Calculated properties

FeB-type HfB (Pnma)
functional: r2SCAN+rVV10
work of adhesion to MgO(001) by r2SCAN+rVV10: 1.23 J/m²

Al6HfTa (P4/mmm)
functional: r2SCAN+rVV10
work of adhesion to MgO(001) by r2SCAN+rVV10: 0.75 J/m²
energy of the interface with MgO(001) by r2SCAN+rVV10: 2.45 J/m²
wetting ratio with MgO(001) by r2SCAN+rVV10: 0.19